First-principles data

BaSb$_2$O$_6$ (P$\bar{3}$1m) by r2SCAN shifted to the HSE06 gap => n$_o$(589 nm) 1.82, refractive index for 589 nm light polarised parallel to the c-axis 1.79
LiZnAsO4 (R3) by r2SCAN shifted to the HSE06 gap => n$_o$(589 nm) 1.68, refractive index for 589 nm light polarised parallel to the c-axis 1.70
C$_{18}$H$_{14}$Cl$_2$N$_2$Zn (P$\bar{1}$) by r2SCAN+rVV10 shifted to the HSE06 gap => refractive index n at 37° from [010] (λ = 589 nm) 1.74, principal index of refraction at λ = 589 nm with vibration direction 23° from c 1.98, 589 nm refractive index along an indicatrix axis inclined at 54° to a 2.09
FeCaPoO$_6$ (P$\bar{3}$1c) by r2SCAN+U shifted to the HSE06 gap => n$_o$(589 nm) 2.80, refractive index for 589 nm light polarised parallel to the c-axis 2.20
C9H16ClCuNO8 (P-1) by r2SCAN+rVV10 shifted to the HSE06 gap => 589 nm refractive index along an indicatrix axis inclined at 32° to a 1.55, principal index of refraction at λ = 589 nm with vibration direction 32° from c 1.61, refractive index n at 58° from [010] (λ = 589 nm) 1.68
sodium silver chloride Na$_3$AgCl$_4$ (I4/mmm) by r2SCAN shifted to the HSE06 gap => n$_o$(589 nm) 1.72, refractive index for 589 nm light polarised parallel to the c-axis 1.70
Rb2OsOCl5 (I4mm) by r2SCAN+rVV10 shifted to the HSE06 gap => n$_o$(589 nm) 1.91, refractive index for 589 nm light polarised parallel to the c-axis 2.00
francium lithium cadmium sulfide FrLiCdS$_2$ (I$\bar{4}$m2) by r2SCAN+rVV10 shifted to the HSE06 gap => n$_o$(589 nm) 2.23, refractive index for 589 nm light polarised parallel to the c-axis 2.18
C$_{10}$H$_8$Cu$_3$I$_3$N$_2$S (P$\bar{1}$) by r2SCAN+rVV10 shifted to the HSE06 gap => refractive index n at 23° from [010] (λ = 589 nm) 2.16, 589 nm refractive index along an indicatrix axis inclined at 18° to a 2.29, principal index of refraction at λ = 589 nm with vibration direction 65° from c 2.83
potassium thallium gallium fluoride K$_2$TlGaF$_6$ (R$\bar{3}$) by r2SCAN shifted to the HSE06 gap => n$_o$(589 nm) 1.57, refractive index for 589 nm light polarised parallel to the c-axis 1.56
ZrVO2Cl2 (Pmm2) by r2SCAN+U+rVV10 shifted to the HSE06 gap => RI at 589 nm (along a) 2.23, index of refraction for b-polarized light (589 nm) 2.27, refractive index for 589 nm light polarised parallel to the c-axis 2.16
AcO$_4$N (Pmmn) by r2SCAN shifted to the HSE06 gap => RI at 589 nm (along a) 1.74, index of refraction for b-polarized light (589 nm) 1.94, refractive index for 589 nm light polarised parallel to the c-axis 1.95
barium zinc beryllium fluoride BaZnBe$_2$F$_8$ (C2/m) by r2SCAN shifted to the HSE06 gap => index of refraction for 589 nm light polarized perpendicular to the bc-plane 1.41, index of refraction for b-polarized light (589 nm) 1.41, refractive index for 589 nm light polarised parallel to the c-axis 1.43
thallium sulfide Tl$_2$S (P31m) by r2SCAN+rVV10 shifted to the HSE06 gap => n$_o$(589 nm) 4.17, refractive index for 589 nm light polarised parallel to the c-axis 5.00
K2FeCl2F2 (C2/m) by r2SCAN+U shifted to the HSE06 gap => 589 nm refractive index along an indicatrix axis inclined at 15° to a 1.59, principal index of refraction at λ = 589 nm with vibration direction 16° from c 1.63, index of refraction for b-polarized light (589 nm) 1.65
francium scandium fluoride Fr$_2$ScF$_5$ (P4/mmm) by r2SCAN shifted to the HSE06 gap => n$_o$(589 nm) 1.50, refractive index for 589 nm light polarised parallel to the c-axis 1.49
Al$_2$Ba$_4$NaB$_8$O$_{18}$Br$_3$ (P4$_2$nm) by r2SCAN shifted to the HSE06 gap => n$_o$(589 nm) 1.72, refractive index for 589 nm light polarised parallel to the c-axis 1.73
barium magnesium zinc bromide BaMgZn$_2$Br$_8$ (P$\bar{3}$) by r2SCAN+rVV10 shifted to the HSE06 gap => n$_o$(589 nm) 1.96, refractive index for 589 nm light polarised parallel to the c-axis 1.94
Pr$_4$Na$_2$O$_2$Cl$_9$ (P2$_1$/m) by r2SCAN shifted to the HSE06 gap => n (λ = 589 nm, E nearly ⊥ bc) 1.80, index of refraction for b-polarized light (589 nm) 1.84, principal index of refraction at λ = 589 nm with vibration direction 3° from c 2.51
Cu2SnCl6 (R3) by r2SCAN+rVV10 shifted to the HSE06 gap => n$_o$(589 nm) 2.44, refractive index for 589 nm light polarised parallel to the c-axis 2.06
potassium tantalum sulfide K$_3$TaS$_4$ (Pnma) by r2SCAN+rVV10 shifted to the HSE06 gap => RI at 589 nm (along a) 2.12, index of refraction for b-polarized light (589 nm) 2.13, refractive index for 589 nm light polarised parallel to the c-axis 2.11
SrCaMnP$_2$O$_8$ (P$\bar{1}$) by r2SCAN+U shifted to the HSE06 gap => refractive index n at 8° from [010] (λ = 589 nm) 1.68, principal index of refraction at λ = 589 nm with vibration direction 40° from c 1.69, 589 nm refractive index along an indicatrix axis inclined at 46° to a 1.70
SrB$_2$S$_4$ (Cc) by r2SCAN shifted to the HSE06 gap => 589 nm refractive index along an indicatrix axis inclined at 46° to a 2.21, index of refraction for b-polarized light (589 nm) 2.28, principal index of refraction at λ = 589 nm with vibration direction 26° from c 2.32
MnH₂C₆O₄S (C2/c, #15) by r2SCAN+rVV10 shifted to the HSE06 gap => principal index of refraction at λ = 589 nm with vibration direction 54° from c 1.60, 589 nm refractive index along an indicatrix axis inclined at 34° to a 1.91, index of refraction for b-polarized light (589 nm) 2.05
Li6AmO6 (R-3m) by r2SCAN shifted to the HSE06 gap => n$_o$(589 nm) 2.00, refractive index for 589 nm light polarised parallel to the c-axis 1.87
C$_{14}$H$_{18}$BrF$_2$NO$_3$ (P2$_1$) by r2SCAN+rVV10 shifted to the HSE06 gap => 589 nm refractive index along an indicatrix axis inclined at 44° to a 1.56, index of refraction for b-polarized light (589 nm) 1.67, principal index of refraction at λ = 589 nm with vibration direction 38° from c 1.73
Cu$_2$VO$_7$As (Cm) by r2SCAN shifted to the HSE06 gap => 589 nm refractive index along an indicatrix axis inclined at 19° to a 1.89, principal index of refraction at λ = 589 nm with vibration direction 41° from c 2.11, index of refraction for b-polarized light (589 nm) 2.15
AgAsSeO$_6$ (P312) by r2SCAN shifted to the HSE06 gap => n$_o$(589 nm) 2.09, refractive index for 589 nm light polarised parallel to the c-axis 2.04
NH$_4$CdBr$_3$ (Pnma) by r2SCAN+rVV10 shifted to the HSE06 gap => RI at 589 nm (along a) 1.93, index of refraction for b-polarized light (589 nm) 1.95, refractive index for 589 nm light polarised parallel to the c-axis 1.91
thallium lanthanum selenide TlLaSe$_2$ (R$\bar{3}$m) by r2SCAN+rVV10 shifted to the HSE06 gap => n$_o$(589 nm) 2.96, refractive index for 589 nm light polarised parallel to the c-axis 2.97
VCu$_3$Te$_2$Se$_2$ (Cmm2) by r2SCAN shifted to the HSE06 gap => RI at 589 nm (along a) 4.37, index of refraction for b-polarized light (589 nm) 4.52, refractive index for 589 nm light polarised parallel to the c-axis 4.61
GdNa$_9$Si$_4$S$_{12}$ (C2) by r2SCAN shifted to the HSE06 gap => index of refraction for 589 nm light polarized perpendicular to the bc-plane 2.02, refractive index for 589 nm light polarised parallel to the c-axis 2.11, index of refraction for b-polarized light (589 nm) 2.11